Calculated properties

With transition-state theory with Eckart tunneling on PW6B95-D3(BJ)//ωB97X-D3(BJ), we obtain for the gas-phase ligand exchange SiH(CH3)3 + Si(CH3)3(N(CH3)2) → SiH(CH3)2(N(CH3)2) + Si(CH3)4 (remark: not checked against measurements) a log10 of the high-pressure-limit rate constant (cm³ molecule⁻¹ s⁻¹) at 100 °C of -48.8, a log10 of the high-pressure-limit rate constant (cm³ molecule⁻¹ s⁻¹) at 200 °C of -42.2, a log10 of the high-pressure-limit rate constant (cm³ molecule⁻¹ s⁻¹) at 300 °C of -37.8 and a log10 of the high-pressure-limit rate constant (cm³ molecule⁻¹ s⁻¹) at 400 °C of -34.8. Calculations on the gas-phase protolysis Mo(CH2CHCH2)Cp(CO)2 + (CH3)3CNH2 → Mo((CH3)3CNH)Cp(CO)2 + CH3CHCH2 with transition-state theory with Eckart tunneling on PBE0-D3(BJ)//ωB97X-D3(BJ) (remark: the same calculation in ωB97M-V missed its lab check on rates) yield a log10 of the high-pressure-limit rate constant (cm³ molecule⁻¹ s⁻¹) at 100 °C of -31.8, a log10 of the high-pressure-limit rate constant (cm³ molecule⁻¹ s⁻¹) at 200 °C of -28.4, a log10 of the high-pressure-limit rate constant (cm³ molecule⁻¹ s⁻¹) at 300 °C of -26.2 and a log10 of the high-pressure-limit rate constant (cm³ molecule⁻¹ s⁻¹) at 400 °C of -24.6. Calculations on the protonolysis reaction Nb(CH3)3Cl2(g) + N2H4(g) → Nb(NH2NH)(CH3)2Cl2(g) + CH4(g) with transition-state theory with Eckart tunneling on CCSD(T)//ωB97X-D3(BJ) (remark: the same calculation in ωB97M-V missed its lab check on rates; its basis overbinds saddles with such heavy atoms, so the barrier is probably too low) yield a log10 of the high-pressure-limit rate constant (cm³ molecule⁻¹ s⁻¹) at 100 °C of -16.6, a log10 of the high-pressure-limit rate constant (cm³ molecule⁻¹ s⁻¹) at 200 °C of -16.4, a log10 of the high-pressure-limit rate constant (cm³ molecule⁻¹ s⁻¹) at 300 °C of -16.2 and a log10 of the high-pressure-limit rate constant (cm³ molecule⁻¹ s⁻¹) at 400 °C of -16.1. With transition-state theory with Eckart tunneling on ωB97M-V//ωB97X-D3(BJ), we obtain for the ligand exchange Ta(N(CH3)2)5 + SiH2Cl2 → TaH(N(CH3)2)4 + SiHCl2N(CH3)2 in the gas phase (remark: not checked against measurements; overstated, as the saddle lies below the reactants) a log10 of the high-pressure-limit rate constant (cm³ molecule⁻¹ s⁻¹) at 100 °C of -18.8, a log10 of the high-pressure-limit rate constant (cm³ molecule⁻¹ s⁻¹) at 200 °C of -18.6, a log10 of the high-pressure-limit rate constant (cm³ molecule⁻¹ s⁻¹) at 300 °C of -18.4 and a log10 of the high-pressure-limit rate constant (cm³ molecule⁻¹ s⁻¹) at 400 °C of -18.3. Calculations on the homogeneous gas reaction in which NiCl2 oxidatively adds N2H4 to afford Ni(NH2)2Cl2 with transition-state theory with Eckart tunneling on r2SCAN-D4//ωB97X-D3(BJ) (remark: the same calculation in ωB97M-V missed its lab check on rates; spin-contaminated; needs a change of spin, so may be far slower; may be far slower at low pressure; the pair may be trapped as a complex) yield a log10 of the high-pressure-limit rate constant (cm³ molecule⁻¹ s⁻¹) for the triplet pathway at 100 °C of -19.0, a log10 of the high-pressure-limit rate constant (cm³ molecule⁻¹ s⁻¹) for the triplet pathway at 200 °C of -17.5, a log10 of the high-pressure-limit rate constant (cm³ molecule⁻¹ s⁻¹) for the triplet pathway at 300 °C of -16.6 and a log10 of the high-pressure-limit rate constant (cm³ molecule⁻¹ s⁻¹) for the triplet pathway at 400 °C of -15.8. Calculations on the homogeneous gas reaction in which IrCl3 oxidatively adds CH3CH2I to afford Ir(C2H5)Cl3I with transition-state theory with Eckart tunneling on PW6B95-D3(BJ)//ωB97X-D3(BJ) (remark: the same calculation in ωB97M-V missed its lab check on rates; part of the path wasn't followed, so the barrier may be higher; needs a change of spin, so may be far slower; another path, which needs no crossing of spins, may set the rate; overstated, as the saddle lies below the reactants; may be far slower at low pressure; strong spin-orbit coupling is left out; backside and radical paths weren't searched) yield a log₁₀ k∞ at 100 °C (singlet PES, k∞ in cm³ molec⁻¹ s⁻¹) of -13.1, a log₁₀ k∞ at 200 °C (singlet PES, k∞ in cm³ molec⁻¹ s⁻¹) of -13.7, a log₁₀ k∞ at 300 °C (singlet PES, k∞ in cm³ molec⁻¹ s⁻¹) of -14.1 and a log₁₀ k∞ at 400 °C (singlet PES, k∞ in cm³ molec⁻¹ s⁻¹) of -14.3. With transition-state theory with Eckart tunneling on ωB97M-V//ωB97X-D3(BJ), we obtain for the gas-phase ligand exchange NbHF4 + SiH4 → NbH2F3 + SiH3F (remark: not checked against measurements) a log10 of the high-pressure-limit rate constant (cm³ molecule⁻¹ s⁻¹) at 100 °C of -24.0, a log10 of the high-pressure-limit rate constant (cm³ molecule⁻¹ s⁻¹) at 200 °C of -21.7, a log10 of the high-pressure-limit rate constant (cm³ molecule⁻¹ s⁻¹) at 300 °C of -20.2 and a log10 of the high-pressure-limit rate constant (cm³ molecule⁻¹ s⁻¹) at 400 °C of -19.1. With transition-state theory with Eckart tunneling on ωB97M-V//ωB97X-D3(BJ), we obtain for the gas-phase protolysis MnCp2 + HCl → MnCpCl + CpH (remark: this method missed its lab check on rates; a ground state's spin is unsure; a lower saddle may exist) a log10 of the high-pressure-limit rate constant (cm³ molecule⁻¹ s⁻¹) at 100 °C of -14.8, a log10 of the high-pressure-limit rate constant (cm³ molecule⁻¹ s⁻¹) at 200 °C of -14.4, a log10 of the high-pressure-limit rate constant (cm³ molecule⁻¹ s⁻¹) at 300 °C of -14.1 and a log10 of the high-pressure-limit rate constant (cm³ molecule⁻¹ s⁻¹) at 400 °C of -13.9. Calculations on the gas-phase protolysis SiH(N(CH3)2)3 + CH3OH → Si(N(CH3)2)3(OCH3) + H2 with transition-state theory with Eckart tunneling on PBE0-D3(BJ)//ωB97X-D3(BJ) (remark: the same calculation in ωB97M-V missed its lab check on rates) yield a log10 of the high-pressure-limit rate constant (cm³ molecule⁻¹ s⁻¹) at 100 °C of -32.3, a log10 of the high-pressure-limit rate constant (cm³ molecule⁻¹ s⁻¹) at 200 °C of -28.7, a log10 of the high-pressure-limit rate constant (cm³ molecule⁻¹ s⁻¹) at 300 °C of -26.3 and a log10 of the high-pressure-limit rate constant (cm³ molecule⁻¹ s⁻¹) at 400 °C of -24.6. Calculations on the gas-phase protolysis Ni(CH2CHCH2)Cp + PH3 → Ni(CH2CHCH2)(PH2) + CpH with transition-state theory with Eckart tunneling on ωB97M-V//ωB97X-D3(BJ) (remark: this method missed its lab check on rates) yield a log10 of the high-pressure-limit rate constant (cm³ molecule⁻¹ s⁻¹) at 100 °C of -28.8, a log10 of the high-pressure-limit rate constant (cm³ molecule⁻¹ s⁻¹) at 200 °C of -25.6, a log10 of the high-pressure-limit rate constant (cm³ molecule⁻¹ s⁻¹) at 300 °C of -23.4 and a log10 of the high-pressure-limit rate constant (cm³ molecule⁻¹ s⁻¹) at 400 °C of -21.9. Calculations on the protonolysis reaction Al(CH3)(OH)2(g) + H2O(g) → Al(OH)3(g) + CH4(g) with transition-state theory with Eckart tunneling on CCSD(T)//ωB97X-D3(BJ) (remark: the same calculation in ωB97M-V missed its lab check on rates) yield a log10 of the high-pressure-limit rate constant (cm³ molecule⁻¹ s⁻¹) at 100 °C of -14.1, a log10 of the high-pressure-limit rate constant (cm³ molecule⁻¹ s⁻¹) at 200 °C of -14.0, a log10 of the high-pressure-limit rate constant (cm³ molecule⁻¹ s⁻¹) at 300 °C of -13.9 and a log10 of the high-pressure-limit rate constant (cm³ molecule⁻¹ s⁻¹) at 400 °C of -13.7. With transition-state theory with Eckart tunneling on PBE0-D3(BJ)//ωB97X-D3(BJ), we obtain for gas-phase ligand exchange between WO2Cl2 and AlH(CH3)2 to form WH(O)2Cl and Al(CH3)2Cl (remark: not checked against measurements; in ωB97M-V at 300 °C it's limited by collisions, so only an upper bound; overstated, as the saddle lies below the reactants) a log10 of the high-pressure-limit rate constant (cm³ molecule⁻¹ s⁻¹) at 100 °C of -9.5, a log10 of the high-pressure-limit rate constant (cm³ molecule⁻¹ s⁻¹) at 200 °C of -9.4, a log10 of the high-pressure-limit rate constant (cm³ molecule⁻¹ s⁻¹) at 300 °C of -9.5 and a log10 of the high-pressure-limit rate constant (cm³ molecule⁻¹ s⁻¹) at 400 °C of -9.7. With transition-state theory with Eckart tunneling on ωB97M-V//ωB97X-D3(BJ), we obtain for the gas-phase reaction Mo(MeCp)(CO)(NO) + C6H5OH → MoH(OC6H5)(MeCp)(CO)(NO) (second reactant: a molecular model of a phenolic hydroxyl; surface modeled: an oxidised carbon mask, or a resist) (remark: not checked against measurements; overstated, as the saddle lies below the reactants) a log10 of the high-pressure-limit rate constant (cm³ molecule⁻¹ s⁻¹) at 100 °C of -14.8, a log10 of the high-pressure-limit rate constant (cm³ molecule⁻¹ s⁻¹) at 200 °C of -15.1, a log10 of the high-pressure-limit rate constant (cm³ molecule⁻¹ s⁻¹) at 300 °C of -15.3 and a log10 of the high-pressure-limit rate constant (cm³ molecule⁻¹ s⁻¹) at 400 °C of -15.4. Calculations on the homogeneous gas-phase silylation step ZnCl2 + Si2Cl6 → Zn(SiCl3)Cl + SiCl4 with transition-state theory with Eckart tunneling on PW6B95-D3(BJ)//ωB97X-D3(BJ) (remark: not checked against measurements) yield a log10 of the high-pressure-limit rate constant (cm³ molecule⁻¹ s⁻¹) at 100 °C of -32.9, a log10 of the high-pressure-limit rate constant (cm³ molecule⁻¹ s⁻¹) at 200 °C of -28.9, a log10 of the high-pressure-limit rate constant (cm³ molecule⁻¹ s⁻¹) at 300 °C of -26.3 and a log10 of the high-pressure-limit rate constant (cm³ molecule⁻¹ s⁻¹) at 400 °C of -24.4. Calculations on the gas-phase protolysis In(CH3)3 + CH3CH(CH3)OH → In(CH3CH(CH3)O)(CH3)2 + CH4 with transition-state theory with Eckart tunneling on PBE0-D3(BJ)//ωB97X-D3(BJ) (remark: the same calculation in ωB97M-V missed its lab check on rates) yield a log10 of the high-pressure-limit rate constant (cm³ molecule⁻¹ s⁻¹) at 100 °C of -18.8, a log10 of the high-pressure-limit rate constant (cm³ molecule⁻¹ s⁻¹) at 200 °C of -18.2, a log10 of the high-pressure-limit rate constant (cm³ molecule⁻¹ s⁻¹) at 300 °C of -17.8 and a log10 of the high-pressure-limit rate constant (cm³ molecule⁻¹ s⁻¹) at 400 °C of -17.4. Calculations on WOF4 + BCl3 → W(BCl2O)ClF4 (addition, gas phase) with transition-state theory with Eckart tunneling on PW6B95-D3(BJ)//ωB97X-D3(BJ) (remark: not checked against measurements; may be far slower at low pressure) yield a log10 of the high-pressure-limit rate constant (cm³ molecule⁻¹ s⁻¹) at 100 °C of -21.9, a log10 of the high-pressure-limit rate constant (cm³ molecule⁻¹ s⁻¹) at 200 °C of -20.3, a log10 of the high-pressure-limit rate constant (cm³ molecule⁻¹ s⁻¹) at 300 °C of -19.3 and a log10 of the high-pressure-limit rate constant (cm³ molecule⁻¹ s⁻¹) at 400 °C of -18.5. Calculations on gas-phase ligand exchange between MoH(O)2Br and AlH3 to form MoH2(O)2 and AlH2Br with transition-state theory with Eckart tunneling on r2SCAN-D4//ωB97X-D3(BJ) (remark: not checked against measurements; in ωB97M-V at 300 °C it's limited by collisions, so only an upper bound; overstated, as the saddle lies below the reactants; the pair may be trapped as a complex) yield a log10 of the high-pressure-limit rate constant (cm³ molecule⁻¹ s⁻¹) at 100 °C of -9.5, a log10 of the high-pressure-limit rate constant (cm³ molecule⁻¹ s⁻¹) at 200 °C of -9.4, a log10 of the high-pressure-limit rate constant (cm³ molecule⁻¹ s⁻¹) at 300 °C of -9.4 and a log10 of the high-pressure-limit rate constant (cm³ molecule⁻¹ s⁻¹) at 400 °C of -9.4. Calculations on the gas-phase reaction CuI + SiCl3 → Cu + SiCl3I with transition-state theory with Eckart tunneling on r2SCAN-D4//ωB97X-D3(BJ) (remark: not checked against measurements; overstated, as the saddle lies below the reactants) yield a log10 of the high-pressure-limit rate constant (cm³ molecule⁻¹ s⁻¹) at 100 °C of -9.9, a log10 of the high-pressure-limit rate constant (cm³ molecule⁻¹ s⁻¹) at 200 °C of -10.2, a log10 of the high-pressure-limit rate constant (cm³ molecule⁻¹ s⁻¹) at 300 °C of -10.6 and a log10 of the high-pressure-limit rate constant (cm³ molecule⁻¹ s⁻¹) at 400 °C of -10.9. With transition-state theory with Eckart tunneling on r2SCAN-D4//ωB97X-D3(BJ), we obtain for the abstraction reaction CH3 + Sb(N(CH3)2)3 → Sb(CH3NCH2)(N(CH3)2)2 + CH4 (gas phase) a log10 of the high-pressure-limit rate constant (cm³ molecule⁻¹ s⁻¹) at 100 °C of -14.8, a log10 of the high-pressure-limit rate constant (cm³ molecule⁻¹ s⁻¹) at 200 °C of -14.5, a log10 of the high-pressure-limit rate constant (cm³ molecule⁻¹ s⁻¹) at 300 °C of -14.2 and a log10 of the high-pressure-limit rate constant (cm³ molecule⁻¹ s⁻¹) at 400 °C of -14.0. With transition-state theory with Eckart tunneling on PW6B95-D3(BJ)//ωB97X-D3(BJ), we obtain for gas-phase ligand exchange between WH2Br3 and AlH3 to form WH3Br2 and AlH2Br (remark: not checked against measurements; in ωB97M-V at 300 °C it's limited by collisions, so only an upper bound; overstated, as the saddle lies below the reactants; the pair may be trapped as a complex; strong spin-orbit coupling is left out) a log10 of the high-pressure-limit rate constant (cm³ molecule⁻¹ s⁻¹) at 100 °C of -9.4, a log10 of the high-pressure-limit rate constant (cm³ molecule⁻¹ s⁻¹) at 200 °C of -9.3, a log10 of the high-pressure-limit rate constant (cm³ molecule⁻¹ s⁻¹) at 300 °C of -9.3 and a log10 of the high-pressure-limit rate constant (cm³ molecule⁻¹ s⁻¹) at 400 °C of -9.3. Calculations on the gas-phase abstraction Ir(cod)Cp + CH3 → Ir(cyclo[CH2CH2CHCHCH2CHCHCH])Cp + CH4 (cod: 1,5-cyclooctadiene) with transition-state theory with Eckart tunneling on r2SCAN-D4//ωB97X-D3(BJ) (remark: not checked against measurements) yield a log10 of the high-pressure-limit rate constant (cm³ molecule⁻¹ s⁻¹) at 100 °C of -15.5, a log10 of the high-pressure-limit rate constant (cm³ molecule⁻¹ s⁻¹) at 200 °C of -15.2, a log10 of the high-pressure-limit rate constant (cm³ molecule⁻¹ s⁻¹) at 300 °C of -14.8 and a log10 of the high-pressure-limit rate constant (cm³ molecule⁻¹ s⁻¹) at 400 °C of -14.6. Calculations on the homogeneous gas-phase silylation step HfI4 + Si2Cl6 → Hf(SiCl3)I3 + SiCl3I with transition-state theory with Eckart tunneling on PW6B95-D3(BJ)//ωB97X-D3(BJ) (remark: not checked against measurements) yield a log10 of the high-pressure-limit rate constant (cm³ molecule⁻¹ s⁻¹) at 100 °C of -37.1, a log10 of the high-pressure-limit rate constant (cm³ molecule⁻¹ s⁻¹) at 200 °C of -32.6, a log10 of the high-pressure-limit rate constant (cm³ molecule⁻¹ s⁻¹) at 300 °C of -29.6 and a log10 of the high-pressure-limit rate constant (cm³ molecule⁻¹ s⁻¹) at 400 °C of -27.5. Calculations on the gas-phase reaction B(CH3)3 + SiH3N(CH3)2 → B(CH3)2(N(CH3)2) + SiH3CH3 with transition-state theory with Eckart tunneling on PBE0-D3(BJ)//ωB97X-D3(BJ) (remark: not checked against measurements) yield a log10 of the high-pressure-limit rate constant (cm³ molecule⁻¹ s⁻¹) at 100 °C of -28.5, a log10 of the high-pressure-limit rate constant (cm³ molecule⁻¹ s⁻¹) at 200 °C of -26.0, a log10 of the high-pressure-limit rate constant (cm³ molecule⁻¹ s⁻¹) at 300 °C of -24.3 and a log10 of the high-pressure-limit rate constant (cm³ molecule⁻¹ s⁻¹) at 400 °C of -23.1. Calculations on gas-phase ligand exchange between VCl4 and SiH2Cl2 to form VHCl3 and SiHCl3 with transition-state theory with Eckart tunneling on ωB97M-V//ωB97X-D3(BJ) (remark: not checked against measurements) yield a log10 of the high-pressure-limit rate constant (cm³ molecule⁻¹ s⁻¹) at 100 °C of -28.7, a log10 of the high-pressure-limit rate constant (cm³ molecule⁻¹ s⁻¹) at 200 °C of -25.7, a log10 of the high-pressure-limit rate constant (cm³ molecule⁻¹ s⁻¹) at 300 °C of -23.7 and a log10 of the high-pressure-limit rate constant (cm³ molecule⁻¹ s⁻¹) at 400 °C of -22.3. With transition-state theory with Eckart tunneling on CCSD(T)//ωB97X-D3(BJ), we obtain for the vapor-phase abstraction reaction of Ga(CH3)3 with fluorine atoms producing Ga(CH2)(CH3)2 and HF (remark: this method's rates of abstraction were about tenfold off measurements; in ωB97M-V at 300 °C it's limited by collisions, so only an upper bound; overstated, as the saddle lies below the reactants; the pair may be trapped as a complex; its basis overbinds saddles with such heavy atoms, so the barrier is probably too low) a log10 of the high-pressure-limit rate constant (cm³ molecule⁻¹ s⁻¹) at 100 °C of -9.3, a log10 of the high-pressure-limit rate constant (cm³ molecule⁻¹ s⁻¹) at 200 °C of -9.2, a log10 of the high-pressure-limit rate constant (cm³ molecule⁻¹ s⁻¹) at 300 °C of -9.2 and a log10 of the high-pressure-limit rate constant (cm³ molecule⁻¹ s⁻¹) at 400 °C of -9.1. Calculations on the protonolysis reaction InHF2(g) + H2(g) → InH2F(g) + HF(g) with transition-state theory with Eckart tunneling on PW6B95-D3(BJ)//ωB97X-D3(BJ) (remark: the same calculation in ωB97M-V missed its lab check on rates) yield a log10 of the high-pressure-limit rate constant (cm³ molecule⁻¹ s⁻¹) at 100 °C of -22.9, a log10 of the high-pressure-limit rate constant (cm³ molecule⁻¹ s⁻¹) at 200 °C of -20.5, a log10 of the high-pressure-limit rate constant (cm³ molecule⁻¹ s⁻¹) at 300 °C of -19.0 and a log10 of the high-pressure-limit rate constant (cm³ molecule⁻¹ s⁻¹) at 400 °C of -17.8. With transition-state theory with Eckart tunneling on PW6B95-D3(BJ)//ωB97X-D3(BJ), we obtain for Cu(Me-amd) + NH2 → Cu(CH3NC(CH3)NCH2) + NH3 in the gas phase (Me-amd: N,N'-dimethylacetamidinate) (remark: not checked against measurements; in ωB97M-V at 300 °C it's limited by collisions, so only an upper bound; overstated, as the saddle lies below the reactants; the pair may be trapped as a complex) a log10 of the high-pressure-limit rate constant (cm³ molecule⁻¹ s⁻¹) at 100 °C of -9.2, a log10 of the high-pressure-limit rate constant (cm³ molecule⁻¹ s⁻¹) at 200 °C of -9.2, a log10 of the high-pressure-limit rate constant (cm³ molecule⁻¹ s⁻¹) at 300 °C of -9.1 and a log10 of the high-pressure-limit rate constant (cm³ molecule⁻¹ s⁻¹) at 400 °C of -9.1. Calculations on the protonolysis reaction Nb(CH3O)2Cl3(g) + CH3OH(g) → Nb(CH3O)3Cl2(g) + HCl(g) with transition-state theory with Eckart tunneling on r2SCAN-D4//ωB97X-D3(BJ) (remark: the same calculation in ωB97M-V missed its lab check on rates) yield a log10 of the high-pressure-limit rate constant (cm³ molecule⁻¹ s⁻¹) at 100 °C of -13.4, a log10 of the high-pressure-limit rate constant (cm³ molecule⁻¹ s⁻¹) at 200 °C of -13.6, a log10 of the high-pressure-limit rate constant (cm³ molecule⁻¹ s⁻¹) at 300 °C of -13.8 and a log10 of the high-pressure-limit rate constant (cm³ molecule⁻¹ s⁻¹) at 400 °C of -13.8. Calculations on the gas-phase ligand exchange Ru(EtCp)(dmpd) + AlCl3 → Ru(dmpd)Cl + Al(EtCp)Cl2 (dmpd: 2,4-dimethylpentadienyl) with transition-state theory with Eckart tunneling on PW6B95-D3(BJ)//ωB97X-D3(BJ) (remark: not checked against measurements; in ωB97M-V at 300 °C it's limited by the products' separation, so only an upper bound; a lower saddle may exist; the pair may be trapped as a complex) yield a log10 of the high-pressure-limit rate constant (cm³ molecule⁻¹ s⁻¹) at 100 °C of -33.5, a log10 of the high-pressure-limit rate constant (cm³ molecule⁻¹ s⁻¹) at 200 °C of -28.0, a log10 of the high-pressure-limit rate constant (cm³ molecule⁻¹ s⁻¹) at 300 °C of -24.5 and a log10 of the high-pressure-limit rate constant (cm³ molecule⁻¹ s⁻¹) at 400 °C of -22.0. With transition-state theory with Eckart tunneling on PBE0-D3(BJ)//ωB97X-D3(BJ), we obtain for the gas-phase silylation Ru(Me-amd)2(CO)2 + SiH2Cl2 → Ru(Me-amd)(SiHCl2)(CO)2 + HMe-amd (HMe-amd: N,N'-dimethylacetamidine, Me-amd: N,N'-dimethylacetamidinate) (remark: not checked against measurements; part of the path wasn't followed, so the barrier may be higher) a log10 of the high-pressure-limit rate constant (cm³ molecule⁻¹ s⁻¹) at 100 °C of -22.6, a log10 of the high-pressure-limit rate constant (cm³ molecule⁻¹ s⁻¹) at 200 °C of -21.3, a log10 of the high-pressure-limit rate constant (cm³ molecule⁻¹ s⁻¹) at 300 °C of -20.4 and a log10 of the high-pressure-limit rate constant (cm³ molecule⁻¹ s⁻¹) at 400 °C of -19.8. With transition-state theory with Eckart tunneling on PBE0-D3(BJ)//ωB97X-D3(BJ), we obtain for the gas-phase reaction Hf(MeCp)2(CH3)2 + SiH3OSiOSiH3 → Hf(Si(CH3)(OSiH3)2)(MeCp)2(CH3) (second reactant: a molecular model of a twofold Si, which is a silylene; surface modeled: silica) (remark: not checked against measurements; overstated, as the saddle lies below the reactants) a log10 of the high-pressure-limit rate constant (cm³ molecule⁻¹ s⁻¹) at 100 °C of -13.3, a log10 of the high-pressure-limit rate constant (cm³ molecule⁻¹ s⁻¹) at 200 °C of -14.0, a log10 of the high-pressure-limit rate constant (cm³ molecule⁻¹ s⁻¹) at 300 °C of -14.4 and a log10 of the high-pressure-limit rate constant (cm³ molecule⁻¹ s⁻¹) at 400 °C of -14.7. Calculations on the protonolysis reaction BCl2NH2(g) + NH3(g) → BCl(NH2)2(g) + HCl(g) with transition-state theory with Eckart tunneling on PBE0-D3(BJ)//ωB97X-D3(BJ) (remark: the same calculation in ωB97M-V missed its lab check on rates) yield a log10 of the high-pressure-limit rate constant (cm³ molecule⁻¹ s⁻¹) at 100 °C of -17.3, a log10 of the high-pressure-limit rate constant (cm³ molecule⁻¹ s⁻¹) at 200 °C of -16.4, a log10 of the high-pressure-limit rate constant (cm³ molecule⁻¹ s⁻¹) at 300 °C of -15.8 and a log10 of the high-pressure-limit rate constant (cm³ molecule⁻¹ s⁻¹) at 400 °C of -15.4.